First-principles data

C20H6F10N2 (P-1, No. 2); r²SCAN+rVV10; rate of change of the band gap with pressure: -98.4 meV/GPa; calculated dE_g/d ln V: 1.41 eV; calculated direct band gap deformation potential ∂Eg,dir/∂ln V: 0.98 eV; bulk modulus (K): 14.3 GPa
BaAgTeCl (P4/nmm); r²SCAN+rVV10; rate of change of the band gap with pressure: -46.5 meV/GPa; calculated dE_g/d ln V: 1.78 eV; calculated direct band gap deformation potential ∂Eg,dir/∂ln V: 1.78 eV; bulk modulus (K): 38.3 GPa
CaV(CO3)2 (R-3); r²SCAN+U; rate of change of the band gap with pressure: -32.9 meV/GPa; calculated dE_g/d ln V: 3.13 eV; calculated direct band gap deformation potential ∂Eg,dir/∂ln V: 2.82 eV; slope of ln(magnetic moment) vs. ln(volume): 0.01; bulk modulus (K): 95.3 GPa
ZnTlP3O9 (Pbcm, No. 57); r2SCAN; rate of change of the band gap with pressure: -55.6 meV/GPa; calculated dE_g/d ln V: 2.02 eV; bulk modulus (K): 36.4 GPa
LiNdP4O12 (C2/c); r2SCAN (remark: 4f levels left out); rate of change of the band gap with pressure: 70.1 meV/GPa; calculated dE_g/d ln V: -4.01 eV; calculated direct band gap deformation potential ∂Eg,dir/∂ln V: -3.92 eV; bulk modulus (K): 57.2 GPa
LiMnO5As (P-1, No. 2); r²SCAN+U; rate of change of the band gap with pressure: 41.6 meV/GPa; calculated dE_g/d ln V: -3.80 eV; calculated direct band gap deformation potential ∂Eg,dir/∂ln V: -3.33 eV; slope of ln(magnetic moment) vs. ln(volume): 0.24; bulk modulus (K): 91.2 GPa
Y3GaS6 (Cmc21); r2SCAN; rate of change of the band gap with pressure: -30.1 meV/GPa; calculated dE_g/d ln V: 2.08 eV; calculated direct band gap deformation potential ∂Eg,dir/∂ln V: 2.18 eV; bulk modulus (K): 68.9 GPa
Ru2Tb2O7 pyrochlore; r2SCAN (remark: 4f levels left out; 4f moments left out); rate of change of the band gap with pressure: -3.5 meV/GPa; calculated dE_g/d ln V: 0.74 eV; calculated direct band gap deformation potential ∂Eg,dir/∂ln V: 0.74 eV; slope of ln(magnetic moment) vs. ln(volume): 0.41; bulk modulus (K): 212 GPa
C2H3ClCuN (Pnma, No. 62); r²SCAN+rVV10; rate of change of the band gap with pressure: -75.9 meV/GPa; calculated dE_g/d ln V: 1.26 eV; calculated direct band gap deformation potential ∂Eg,dir/∂ln V: 0.31 eV; bulk modulus (K): 16.5 GPa
Sr2NCl (R-3m, No. 166); r2SCAN; rate of change of the band gap with pressure: -43.1 meV/GPa; calculated dE_g/d ln V: 2.28 eV; calculated direct band gap deformation potential ∂Eg,dir/∂ln V: 2.28 eV; bulk modulus (K): 53.0 GPa
InScZnF6 (P312, No. 149); r2SCAN; rate of change of the band gap with pressure: -221 meV/GPa; calculated dE_g/d ln V: 6.95 eV; calculated direct band gap deformation potential ∂Eg,dir/∂ln V: 6.58 eV; bulk modulus (K): 31.5 GPa
C12H9EuN2O8 (Cc, No. 9); r²SCAN+rVV10; rate of change of the band gap with pressure: 33.7 meV/GPa; calculated dE_g/d ln V: -0.79 eV; calculated direct band gap deformation potential ∂Eg,dir/∂ln V: -0.79 eV; slope of ln(magnetic moment) vs. ln(volume): 0.11; bulk modulus (K): 23.4 GPa
CrRu2Ge (Fm-3m, No. 225); r2SCAN; rate of change of the band gap with pressure: 2.5 meV/GPa; calculated dE_g/d ln V: -0.63 eV; calculated direct band gap deformation potential ∂Eg,dir/∂ln V: -0.85 eV; slope of ln(magnetic moment) vs. ln(volume): 0.95; bulk modulus (K): 252 GPa
Cd4OF6 (P42/nmc, No. 137); r2SCAN; rate of change of the band gap with pressure: 19.2 meV/GPa; calculated dE_g/d ln V: -2.04 eV; calculated direct band gap deformation potential ∂Eg,dir/∂ln V: -2.29 eV; bulk modulus (K): 106 GPa
CoNaF3 (Cmcm, No. 63); r²SCAN+U; rate of change of the band gap with pressure: -11.8 meV/GPa; calculated dE_g/d ln V: 0.83 eV; calculated direct band gap deformation potential ∂Eg,dir/∂ln V: 0.77 eV; slope of ln(magnetic moment) vs. ln(volume): 0.01; bulk modulus (K): 70.2 GPa
Al2Cu2Se3S (C2, No. 5); r2SCAN; rate of change of the band gap with pressure: 68.8 meV/GPa; calculated dE_g/d ln V: -5.21 eV; calculated direct band gap deformation potential ∂Eg,dir/∂ln V: -5.21 eV; bulk modulus (K): 75.7 GPa
MoFeO4F (P4/nmm, No. 129); r²SCAN+U; rate of change of the band gap with pressure: -6.9 meV/GPa; calculated dE_g/d ln V: 0.67 eV; calculated direct band gap deformation potential ∂Eg,dir/∂ln V: 0.67 eV; slope of ln(magnetic moment) vs. ln(volume): 0.09; bulk modulus (K): 97.6 GPa
CuRuF7 (Imma); r2SCAN; rate of change of the band gap with pressure: -47.2 meV/GPa; calculated dE_g/d ln V: 0.48 eV; calculated direct band gap deformation potential ∂Eg,dir/∂ln V: 0.74 eV; slope of ln(magnetic moment) vs. ln(volume): 0.05; bulk modulus (K): 10.2 GPa
MgZnSnSe4 (I-4); r²SCAN+rVV10; rate of change of the band gap with pressure: 39.8 meV/GPa; calculated dE_g/d ln V: -1.48 eV; calculated direct band gap deformation potential ∂Eg,dir/∂ln V: -1.48 eV; bulk modulus (K): 37.2 GPa
C12H8CdI2N2 (C2/c, No. 15); r²SCAN+rVV10; rate of change of the band gap with pressure: -43.6 meV/GPa; calculated dE_g/d ln V: 0.55 eV; calculated direct band gap deformation potential ∂Eg,dir/∂ln V: 0.54 eV; bulk modulus (K): 12.6 GPa
C7H12N2O3 (P-1); r²SCAN+rVV10; rate of change of the band gap with pressure: 138 meV/GPa; calculated dE_g/d ln V: -1.93 eV; calculated direct band gap deformation potential ∂Eg,dir/∂ln V: -1.93 eV; bulk modulus (K): 14.0 GPa
SnP4O12 (C2/c); r2SCAN; rate of change of the band gap with pressure: 72.3 meV/GPa; calculated dE_g/d ln V: -2.48 eV; calculated direct band gap deformation potential ∂Eg,dir/∂ln V: -2.31 eV; bulk modulus (K): 34.2 GPa
Cu12Ba4Rb6Se13 (Im-3, No. 204); r²SCAN+rVV10; rate of change of the band gap with pressure: 83.1 meV/GPa; calculated dE_g/d ln V: -3.16 eV; calculated direct band gap deformation potential ∂Eg,dir/∂ln V: -3.16 eV; bulk modulus (K): 38.0 GPa
VTl2F6 (Immm, No. 71); r²SCAN+U; rate of change of the band gap with pressure: -31.3 meV/GPa; calculated dE_g/d ln V: 0.73 eV; calculated direct band gap deformation potential ∂Eg,dir/∂ln V: 0.45 eV; slope of ln(magnetic moment) vs. ln(volume): -0.03; bulk modulus (K): 23.4 GPa
InBiF4 (I41/amd, No. 141); r2SCAN; rate of change of the band gap with pressure: -44.4 meV/GPa; calculated dE_g/d ln V: 3.07 eV; calculated direct band gap deformation potential ∂Eg,dir/∂ln V: 3.50 eV; bulk modulus (K): 69.1 GPa
WCa2O5 (P21/c, No. 14); r2SCAN; rate of change of the band gap with pressure: -7.7 meV/GPa; calculated dE_g/d ln V: 0.93 eV; calculated direct band gap deformation potential ∂Eg,dir/∂ln V: 0.93 eV; bulk modulus (K): 122 GPa
In2ZnAg2S5 (Cm, No. 8); r2SCAN; rate of change of the band gap with pressure: 31.7 meV/GPa; calculated dE_g/d ln V: -1.97 eV; calculated direct band gap deformation potential ∂Eg,dir/∂ln V: -1.96 eV; bulk modulus (K): 62.0 GPa
RuSr2SbO6 (P21/c, No. 14); r2SCAN; rate of change of the band gap with pressure: -4.1 meV/GPa; calculated dE_g/d ln V: 0.68 eV; calculated direct band gap deformation potential ∂Eg,dir/∂ln V: 0.59 eV; slope of ln(magnetic moment) vs. ln(volume): 0.72; bulk modulus (K): 166 GPa
V2CuCaO7 (P2/c, No. 13); r2SCAN; rate of change of the band gap with pressure: -16.2 meV/GPa; calculated dE_g/d ln V: 1.24 eV; calculated direct band gap deformation potential ∂Eg,dir/∂ln V: 1.28 eV; slope of ln(magnetic moment) vs. ln(volume): 0.13; bulk modulus (K): 76.8 GPa
Cr2Ti4O11 (P-1); r²SCAN+U; rate of change of the band gap with pressure: -10.3 meV/GPa; calculated dE_g/d ln V: 2.03 eV; calculated direct band gap deformation potential ∂Eg,dir/∂ln V: 1.52 eV; slope of ln(magnetic moment) vs. ln(volume): 0.21; bulk modulus (K): 198 GPa
C6H11Cd2Cl5N2O3 (P-1, No. 2); r²SCAN+rVV10; rate of change of the band gap with pressure: 60.3 meV/GPa; calculated dE_g/d ln V: -1.02 eV; calculated direct band gap deformation potential ∂Eg,dir/∂ln V: -1.01 eV; bulk modulus (K): 17.0 GPa
La4CaSi3O13 (P63, No. 173); r2SCAN; rate of change of the band gap with pressure: 45.7 meV/GPa; calculated dE_g/d ln V: -5.55 eV; calculated direct band gap deformation potential ∂Eg,dir/∂ln V: -5.55 eV; bulk modulus (K): 121 GPa